DFT results

DFT-HSE06 run on CaFeN2 (I-42d) finished: calculated minimum direct band gap = 0.79 eV
DFT-r2SCAN run on Cu3MoO6 (R3c) finished: mass density = 5.75 g/cm³, energy relative to competing phases = 70 meV per atom, atomization energy per atom = 4.66 eV atom⁻¹
DFT-r2SCAN run on YCoHfN3 (Pmmn) finished: enthalpy of formation = -1.22 eV atom⁻¹
DFT-r2SCAN run on rhombohedral VMoC₂ (No. 166) finished: net magnetic moment μ = 0.03 μ_B/atom
r²SCAN+U+rVV10 run on Mg4Co8Si16O39ClF9 (P1) (remark: the magnetic order is undecided) finished: maximum local magnetic moment = 2.63 Bohr magnetons, saturation magnetization = 0.27 T, energy gain of the FM state over the most stable alternative spin configuration = 0.0 meV per magnetic atom
r²SCAN+U run on rock-salt CoO (Fm-3m) finished: mass density = 6.43 g/cm³, energy relative to competing phases = -68 meV per atom; vs experiment: density = 6.44 g/cm³ (single crystal, 298 K)
DFT-r2SCAN run on monoclinic BaMo₂O₇ (No. 14), spin-restricted finished: mass density = 5.36 g/cm³, atomization energy per atom = 5.78 eV atom⁻¹
DFT-r2SCAN run on hexagonal Mn₃N (No. 182), (202̄1) surface finished: surface formation energy = 1.63 J m⁻²
r²SCAN+rVV10 run on HfZnP (P3) finished: average volume per atom = 17.1 Å3/atom
r²SCAN+U run on orthorhombic MgMnVO₄ (No. 74) finished: enthalpy of formation = -2.55 eV atom⁻¹
DFT-HSE06 run on orthorhombic BiGaO₃ (No. 26) finished: calculated energy gap = 3.65 eV
DFT-r2SCAN run on orthorhombic HfNbSi₂ (No. 55) finished: mass density = 8.03 g/cm³, energy relative to competing phases = 209 meV per atom, atomization energy per atom = 6.12 eV atom⁻¹, total DOS at the Fermi energy = 0.39 per eV per atom
DFT-r2SCAN run on orthorhombic Ru₃Au₅ (No. 31) finished: calculated energy gap = 0.00 eV
r²SCAN+U run on cubic MoO₃ (No. 204), spin-restricted finished: compression modulus = 52 GPa
r²SCAN+rVV10 run on sulvanite-type Cu₃NbTe₄ finished: calculated energy gap = 1.07 eV
r²SCAN+rVV10 run on monoclinic Au₂SnMoS₆ (No. 6) finished: enthalpy of formation = -0.39 eV atom⁻¹
DFT-r2SCAN run on monoclinic CrTc₂O₂F₇ (No. 15), (100) surface (remark: may be polar) finished: surface formation energy = 1.01 J m⁻²
DFT-r2SCAN run on tetragonal Cr₂Mn₂Ir₃Pt (No. 115), (113) surface finished: surface formation energy = 2.38 J m⁻²
DFT-r2SCAN run on tetragonal ScNi₄Si₂ (No. 136), (111) surface, spin-restricted finished: work function Φ = 4.13 eV
DFT-r2SCAN run on tetragonal TiVN₂ (No. 123) finished: G = 197 GPa, Young's modulus E = 479 GPa
DFT-r2SCAN run on monoclinic VMn₅C₃ (No. 10) finished: mass density = 6.27 g/cm³, energy relative to competing phases = 72 meV per atom, atomization energy per atom = 4.98 eV atom⁻¹, total DOS at the Fermi energy = 0.49 per eV per atom
r²SCAN+rVV10 run on monoclinic Ru₃Se₅F₂ (No. 4) finished: enthalpy of formation = -0.85 eV atom⁻¹
r²SCAN+rVV10 run on monoclinic Y₂C₃Te (No. 12), spin-restricted finished: calculated minimum direct band gap = 1.54 eV
DFT-r2SCAN run on monoclinic Li₆O₂(O₂) (No. 14) finished: calculated energy gap = 4.52 eV
DFT-r2SCAN run on TiWC2 (P63/mmc) finished: average volume per atom = 10.2 Å3/atom
G0W0 from HSE06 run on orthorhombic CrSeI (No. 59), start: HSE06 finished: G0W0 quasiparticle band gap with an HSE06 starting point = 1.58 eV, G0W0/HSE06 lowest spin-allowed direct bandgap = 1.74 eV, splitting between majority- and minority-spin conduction band edges in HSE06-based G0W0 = 1.32 eV, valence band edge spin splitting (HSE06+G0W0) = 0.12 eV
r²SCAN+rVV10 run on rhombohedral MnFeSe₂I (No. 160) finished: average volume per atom = 25.6 Å3/atom
DFT-r2SCAN run on monoclinic Nb₂V₄O₉ (No. 9), (001) surface finished: surface formation energy = 1.44 J m⁻²
derived from diffusion Monte Carlo on cohesion (with LDA's fixed nodes) and from the RPA on formation and cohesion (on r²SCAN's orbitals) run on trigonal C₃HBN (No. 164) finished: cohesive-energy deficit in the random-phase approximation (RPA) = 0.43 eV atom⁻¹
DFT-r2SCAN run on tetragonal Be₃In₂O₄ (No. 113) finished: enthalpy of formation = -2.27 eV atom⁻¹
DFT-r2SCAN run on cubic Mg₂CoH₇ (No. 225) finished: average volume per atom = 6.5 Å3/atom
r²SCAN+rVV10 run on SnTeS4 (P-3m1) finished: net magnetic moment μ = 0.00 μ_B/atom